Computed values

r2SCAN run on Mo2 Si6 W1 in No. 21, neutral V_Mo center, 36-atom supercell, elemental reference states finished: E_f = 3.09 eV